DFT results

formula & case & method & remark & result \\
\hline
amorphous InGaO_x (In/Ga = 1/1) & O atom (bonded to 2 In and 1 Ga; 3.65 Å from the defect) at an O vacancy holding two H (charge +2; as one H on metal and a hydroxyl; the missing O was bonded to 2 In and 1 Ga; nearest metals Ga at 1.8 Å, In at 2.3 Å, In at 2.9 Å, In at 3.7 Å and Ga at 3.7 Å) & LAK on r2SCAN geometries & such values missed their lab check; a learned potential made the glass & ¹⁷O NMR quadrupolar coupling parameter C_Q 4.74 MHz \\
amorphous In-Ga oxide (In:Ga = 1:2) & O atom (bonded to 2 In and 1 Ga at 2.00 to 2.10 Å), defect-free, quenched sample 6 & r2SCAN with semicore states & such values missed their lab check; a learned potential made the glass & ¹⁷O NMR quadrupolar coupling parameter C_Q -3.69 MHz \\
amorphous In-Ga-Zn oxide (In:Ga:Zn = 2:1:3) & O atom (bonded to 2 In and 2 Zn; 3.86 Å from the defect) at two interstitial H from a split H2 (charge 0; as one H on metal and a hydroxyl; the metals nearest to either H are Zn at 1.7 Å, Zn at 1.8 Å, Zn at 2.2 Å, In at 2.6 Å and In at 2.8 Å) & r2SCAN & such values missed their lab check; a learned potential made the glass & ¹⁷O NMR quadrupolar coupling parameter C_Q -2.09 MHz; quadrupolar asymmetry parameter η$_Q$ 0.75 \\
amorphous InZnO_x (In/Zn = 1/1) & O atom (bonded to 3 In and 1 Zn; to 2 In and 1 Zn without the defect; 3.60 Å from the defect) at an O vacancy with one H 2.3 Å away (charge -1; as H on metal; the missing O was bonded to 1 In and 3 Zn; the metals nearest to the vacant site are In at 1.9 Å, Zn at 2.0 Å, Zn at 2.2 Å, Zn at 2.2 Å and In at 3.0 Å) & r2SCAN & such values missed their lab check; a learned potential made the glass; it may ionize in a larger cell; metals trap two of the electrons, and in HSE06 such forms are almost never as stable as charge +1 & ¹⁷O NMR quadrupolar coupling parameter C_Q 2.63 MHz; quadrupolar asymmetry parameter η$_Q$ 0.38 \\
amorphous InGaO_x (In/Ga = 1/5) & O atom (bonded to 2 In and 1 Ga; 2.89 Å from the defect) at an O vacancy holding one H (charge -1; as H on metal; the missing O was bonded to 1 In and 2 Ga; nearest metals Ga at 1.8 Å, In at 2.1 Å, Ga at 2.1 Å, Ga at 3.4 Å and Ga at 3.6 Å) & HSE06 on r2SCAN geometries & such values missed their lab check; a learned potential made the glass; metals trap two of the electrons, and in HSE06 such forms are almost never as stable as charge +1 & ¹⁷O NMR quadrupolar coupling parameter C_Q 4.63 MHz \\
amorphous Ga-Zn oxide (Ga:Zn = 5:1) & O atom (bonded to 2 Ga and 1 Zn at 1.82 to 2.06 Å), defect-free, quenched sample 7 & r2SCAN with semicore states & such values missed their lab check; a learned potential made the glass & ¹⁷O NMR quadrupolar coupling parameter C_Q 4.49 MHz \\
Ga$_2$O$_3$ with an amorphous structure & O atom (bonded to 3 Ga; 3.04 Å from the defect) at an O vacancy (charge 0; the missing O was bonded to 3 Ga; nearest metals Ga at 1.4 Å, Ga at 1.7 Å, Ga at 2.3 Å, Ga at 3.0 Å and Ga at 3.6 Å) & r2SCAN & such values missed their lab check; a learned potential made the glass & ¹⁷O NMR quadrupolar coupling parameter C_Q 6.13 MHz; quadrupolar asymmetry parameter η$_Q$ 0.45 \\
amorphous InZnO_x (In/Zn = 5/1) & O atom (bonded to 4 In at 2.05 to 2.30 Å), quenched sample no. 3, free of defects & r2SCAN with semicore states & such values missed their lab check; a learned potential made the glass & ¹⁷O NMR quadrupolar coupling parameter C_Q 2.21 MHz \\
amorphous In-Ga-Zn oxide (In:Ga:Zn = 2:1:2) & O atom (bonded to 3 In and 1 Zn at 2.06 to 2.19 Å), defect-free, quenched sample 5 & LAK on r2SCAN geometries & such values missed their lab check; a learned potential made the glass & ¹⁷O NMR quadrupolar coupling parameter C_Q -2.47 MHz \\
amorphous InZnO_x (In/Zn = 1/2) & O atom (bonded to 2 In and 1 Zn at 1.88 to 2.13 Å), quenched sample no. 4, free of defects & r2SCAN with semicore states & such values missed their lab check; a learned potential made the glass & ¹⁷O NMR quadrupolar coupling parameter C_Q 2.65 MHz \\
a-InGaZnO$_4$ obtained at a quenching rate of 270 K ps⁻¹ & O atom (bonded to 2 In and 1 Zn; 3.49 Å from the defect) at an O vacancy with one H 3.5 Å away (charge -1; as H on metal; the missing O was bonded to 1 In and 3 Zn; the metals nearest to the vacant site are In at 1.6 Å, In at 1.8 Å, Zn at 2.0 Å, Zn at 3.6 Å and In at 3.9 Å) & HSE06 on r2SCAN geometries & such values missed their lab check; a learned potential made the glass; metals trap two of the electrons, and in HSE06 such forms are almost never as stable as charge +1; includes a lasting rearrangement of the glass & ¹⁷O NMR quadrupolar coupling parameter C_Q 5.68 MHz \\
amorphous In-Ga-Zn-O (In:Ga:Zn = 5:1:6) & O atom (neighbours Zn at 1.91 Å (which has 5 O), Zn at 1.93 Å (5 O), Zn at 1.95 Å (5 O), Ga at 2.08 Å (5 O); 3.65 Å from the defect) at an O vacancy holding one H (charge +1; as H on metal; the missing O was bonded to 2 In and 2 Zn; nearest metals Zn at 2.0 Å, In at 2.1 Å, In at 2.1 Å, Ga at 3.7 Å and Ga at 3.7 Å) & LAK on r2SCAN geometries & such values missed their lab check; a learned potential made the glass; includes a lasting rearrangement of the glass & ¹⁷O NMR quadrupolar coupling parameter C_Q -2.32 MHz; quadrupolar asymmetry parameter η$_Q$ 0.47 \\
amorphous In-Ga-Zn-O (In:Ga:Zn = 3:1:2) & O atom (bonded to 1 In and 2 Ga; 3.28 Å from the defect) at an O vacancy holding one H (charge -1; as H on metal; the missing O was bonded to 1 In and 2 Zn; nearest metals Zn at 1.8 Å, Zn at 2.0 Å, In at 2.1 Å, In at 3.3 Å and Ga at 3.4 Å) & r2SCAN & such values missed their lab check; a learned potential made the glass; it may ionize in a larger cell; metals trap two of the electrons, and in HSE06 such forms are almost never as stable as charge +1 & ¹⁷O NMR quadrupolar coupling parameter C_Q 5.19 MHz; quadrupolar asymmetry parameter η$_Q$ 0.14 \\
amorphous GaZnO_x (Ga/Zn = 1/2) & O atom (bonded to 2 Ga and 2 Zn; 3.70 Å from the defect) at an O vacancy (charge +2; the missing O was bonded to 1 Ga and 3 Zn; nearest metals Ga at 1.8 Å, Zn at 2.2 Å, Zn at 2.3 Å, Zn at 2.3 Å and Zn at 3.1 Å) & LAK on r2SCAN geometries & such values missed their lab check; a learned potential made the glass & ¹⁷O NMR quadrupolar coupling parameter C_Q 1.31 MHz \\
amorphous In-Ga-Zn-O (In:Ga:Zn = 2:3:1) & O atom (bonded to 2 Ga and 1 Zn; to 2 Ga and 2 Zn without the defect; 2.71 Å from the defect) at interstitial H (charge -1; as H on metal; nearest metals Ga at 1.7 Å, Zn at 1.8 Å, Ga at 2.7 Å, Ga at 3.1 Å and In at 3.2 Å) & LAK on r2SCAN geometries & such values missed their lab check; a learned potential made the glass; usually not the lowest form at this charge & ¹⁷O NMR quadrupolar coupling parameter C_Q 4.63 MHz \\
amorphous In-Ga-Zn-O (In:Ga:Zn = 2:1:1) & O atom (bonded to 1 In and 2 Ga at 1.81 to 2.20 Å), quenched sample no. 8, free of defects & r2SCAN with semicore states & such values missed their lab check; a learned potential made the glass & ¹⁷O NMR quadrupolar coupling parameter C_Q -4.63 MHz \\